First-principles data

DFT-r2SCAN predicts that the recoil ejection of O from the surface of chlorinated rutile TiO2(110), with 2.6 terminal Cl and 2.6 bridging Cl per nm² (kick along the outward normal to the O atom, which has 2 O-Ti bonds to the surface and lies 1.26 Å below the highest atom, 1.15 nm² cell at 0 K) has a ⟨d(O-Ti)⟩ to the surface before the kick of 1.81 Å, a pre-recoil Bader charge QB of the O that receives the kick of -0.95 e and a mean Bader charge ⟨q_Ti⟩ of its bonding partners before the recoil of 2.24 e.